Computed values

formula, system, theory, remark, result
amorphous-phase InGaZnO4, "O vacancy holding one H (charge 0; as H on metal; the missing O was bonded to 1 In, 1 Ga and 1 Zn; nearest metals Ga at 1.9 Å, Zn at 1.9 Å, In at 2.5 Å, Ga at 2.6 Å and In at 2.9 Å)", HSE, not checked against measurements; a learned potential made the glass; it may ionize in a larger cell, excess energy over the mean of the next higher and next lower charge states (positive means never the ground state) 0.68 eV
amorphous GaZnO_x (Ga/Zn = 1/1), "interstitial H (charge 0; as H on metal; nearest metals Zn at 1.7 Å, Zn at 1.8 Å, Ga at 3.2 Å, Ga at 3.3 Å and Ga at 3.3 Å)", HSE, not checked against measurements; a learned potential made the glass; the structure isn't a minimum in HSE06, "energy relative to the mean of the two neighbouring charge states, positive if this form is never stable, counting only the hydride at -1 2.17 eV"